Computed values

When HfZrN2 (C2/m) (+0.8% biaxial strain in the (010) plane) is calculated with DFT-PBEsol, the longest distance from Zr to its first shell of neighbours is 2.310 Å and the strain normal to the (010) plane is -0.533 %.

When HfZrTi<sub>2</sub>O<sub>8</sub> (Pm, no. 6) (uniaxial strain ∥ [001]: +1%) is calculated with DFT-PBEsol, the longest distance from Zr to its first shell of neighbours is 2.123 Å and the mean transverse strain is -0.421 %.

We ran DFT-PBEsol on ZrNiSi<sub>2</sub> (Pmn2<sub>1</sub>, no. 31) (-1% (001) biaxial strain) and found that its longest distance from Zr to its first shell of neighbours is 3.407 Å and its strain normal to the (001) plane is 0.908 %.

When ordered Hf<sub>0.75</sub>Zr<sub>0.25</sub>O<sub>2</sub> (Amm2, no. 38) (uniaxial strain ∥ [100]: +1.6%) is calculated with DFT-PBEsol, the longest distance from Zr to its first shell of neighbours is 2.094 Å and the mean transverse strain is -0.526 %.

We ran DFT-PBEsol on HfZrTi<sub>2</sub>N<sub>4</sub> (Pmmm, no. 47) (-0.8% (010) biaxial strain) and found that its longest distance from Zr to its first shell of neighbours is 2.199 Å and its strain normal to the (010) plane is 0.352 %.

We ran DFT-PBEsol on PbZrO<sub>3</sub> (Amm2, no. 38) (under 3 GPa) and found that its longest distance from Zr to its first shell of neighbours is 2.181 Å and its change in volume is -2.116 %.

We ran DFT-PBEsol on Pb<sub>2</sub>ZrTiO<sub>6</sub> (Pmm2, no. 25) (uniaxial strain ∥ [010]: -3%) and found that its longest distance from Zr to its first shell of neighbours is 2.429 Å and its mean transverse strain is 1.500 %.

When BaSrZr<sub>2</sub>O<sub>6</sub> (Amm2, no. 38) (uniaxial strain ∥ [001]: +2.4%) is calculated with DFT-PBEsol, the longest distance from Zr to its first shell of neighbours is 2.147 Å and the mean transverse strain is -0.597 %.

When monoclinic ZrO<sub>2</sub> (uniaxial strain ∥ [010]: -0.75%) is calculated with DFT-PBEsol, the longest distance from Zr to its first shell of neighbours is 2.250 Å and the mean transverse strain is 0.364 %.

When ordered Zr<sub>0.25</sub>Ti<sub>0.75</sub>O<sub>2</sub> (C2/m, no. 12) (-2% (001) biaxial strain) is calculated with DFT (LDA), the longest distance from Zr to its first shell of neighbours is 2.064 Å and the strain normal to the (001) plane is 2.472 %.

When ordered Zr<sub>0.5</sub>Ti<sub>0.5</sub>O<sub>2</sub> (Pc, no. 7) (-3.6% (010) biaxial strain) is calculated with DFT (LDA), the longest distance from Zr to its first shell of neighbours is 2.172 Å and the strain normal to the (010) plane is 4.136 %.

When Hf<sub>5</sub>ZrN<sub>6</sub> (C2/m, no. 12) (-2% (001) biaxial strain) is calculated with DFT-PBEsol, the longest distance from Zr to its first shell of neighbours is 2.271 Å and the strain normal to the (001) plane is 1.784 %.

We ran DFT-PBE on CuZr (Cm, no. 8) (-1% (100) biaxial strain) and found that its longest distance from Zr to its first shell of neighbours is 3.351 Å.

When ordered Hf<sub>0.25</sub>Zr<sub>0.75</sub>O<sub>2</sub> (P1, no. 1) (-3% (001) biaxial strain) is calculated with DFT-PBE, the longest distance from Zr to its first shell of neighbours is 2.327 Å and the strain normal to the (001) plane is 2.933 %.

When HfZrS<sub>2</sub>Se<sub>2</sub> (Pm, no. 6) (uniaxial strain ∥ [010]: +1.6%) is calculated with PBE+D3(BJ), the longest distance from Zr to its first shell of neighbours is 2.700 Å and the mean transverse strain is -0.296 %.

When Hf<sub>3</sub>Zr<sub>2</sub>C<sub>2</sub>N<sub>3</sub> (Cm, no. 8) (+3% (100) biaxial strain) is calculated with DFT-PBE, the longest distance from Zr to its first shell of neighbours is 2.421 Å and the strain normal to the (100) plane is -1.555 %.

We ran DFT-PBE on HfZrCoP (P2<sub>1</sub>/m, no. 11) (uniaxial strain ∥ [100]: -1.5%) and found that its longest distance from Zr to its first shell of neighbours is 2.830 Å and its mean transverse strain is 0.446 %.

When Hf<sub>2</sub>ZrTiO<sub>8</sub> (Pm, no. 6) (uniaxial strain ∥ [001]: -2.4%) is calculated with DFT-PBEsol, the longest distance from Zr to its first shell of neighbours is 2.302 Å and the mean transverse strain is 0.897 %.

When ZrTi3Si4 (P21/m) (+2.25% uniaxial strain along [010]) is calculated with DFT-r2SCAN, the longest distance from Zr to its first shell of neighbours is 2.833 Å and the mean transverse strain is -0.620 %.

When ordered Hf<sub>0.5</sub>Zr<sub>0.5</sub>O<sub>2</sub> (Cmmm, no. 65) (uniaxial strain ∥ [001]: +1%) is calculated with DFT-PBE, the longest distance from Zr to its first shell of neighbours is 2.119 Å and the mean transverse strain is -0.327 %.

When ZrPtGe<sub>2</sub> (Pmn2<sub>1</sub>, no. 31) (+2.4% (010) biaxial strain) is calculated with DFT-PBEsol, the longest distance from Zr to its first shell of neighbours is 3.142 Å and the strain normal to the (010) plane is -2.869 %.

We ran DFT-PBE on ZrPtSi<sub>2</sub> (Pmn2<sub>1</sub>, no. 31) and found that its longest distance from Zr to its first shell of neighbours is 3.573 Å.

We ran DFT-PBEsol on Hf<sub>2</sub>Zr<sub>3</sub>Ti<sub>2</sub>N<sub>7</sub> (C2/m, no. 12) (uniaxial strain ∥ [001]: -2%) and found that its longest distance from Zr to its first shell of neighbours is 2.264 Å and its mean transverse strain is 0.485 %.

We ran DFT-r2SCAN on Zr<sub>3</sub>Ge<sub>3</sub>N<sub>8</sub> (C2, no. 5) (-0.5% (100) biaxial strain) and found that its longest distance from Zr to its first shell of neighbours is 2.188 Å and its strain normal to the (100) plane is 0.688 %.

We ran DFT-PBEsol on Ce<sub>3</sub>ZrO<sub>8</sub> (C2/m, no. 12) (under 20 GPa) and found that its longest distance from Zr to its first shell of neighbours is 2.199 Å and its change in volume is -7.835 %.

We ran DFT-r2SCAN on Sr<sub>2</sub>HfZrO<sub>6</sub> (P2<sub>1</sub>/c, no. 14) (+1.6% (001) biaxial strain) and found that its longest distance from Zr to its first shell of neighbours is 2.131 Å and its strain normal to the (001) plane is -1.169 %.

When ordered ZrBr<sub>1.5</sub>Cl<sub>2.5</sub> (P1, no. 1) (+1% (001) biaxial strain) is calculated with PBE+D3(BJ), the longest distance from Zr to its first shell of neighbours is 2.821 Å and the strain normal to the (001) plane is -0.775 %.

We ran DFT-PBE on ZrTiSi2 (Pmn21) (-2% biaxial strain in the (010) plane) and found that its longest distance from Zr to its first shell of neighbours is 2.960 Å and its strain normal to the (010) plane is 1.809 %.

We ran DFT-PBE on HfZrSi<sub>2</sub>O<sub>8</sub> (C222, no. 21) (uniaxial strain ∥ [100]: -0.5%) and found that its longest distance from Zr to its first shell of neighbours is 2.190 Å and its mean transverse strain is 0.167 %.

When Hf<sub>2</sub>Zr<sub>2</sub>Se<sub>5</sub>Te<sub>3</sub> (Pm, no. 6) (-1.2% (100) biaxial strain) is calculated with PBE+D3(BJ), the longest distance from Zr to its first shell of neighbours is 2.921 Å and the strain normal to the (100) plane is 0.752 %.

We ran DFT-PBEsol on ZrMo<sub>5</sub>N<sub>6</sub> (C2/m, no. 12) (+1% (010) biaxial strain) and found that its longest distance from Zr to its first shell of neighbours is 2.248 Å and its strain normal to the (010) plane is -0.705 %.

We ran DFT-PBEsol on Zr<sub>3</sub>N<sub>2</sub>O<sub>3</sub> (Cmcm, no. 63) (uniaxial strain ∥ [001]: +0.5%) and found that its longest distance from Zr to its first shell of neighbours is 2.318 Å and its mean transverse strain is -0.121 %.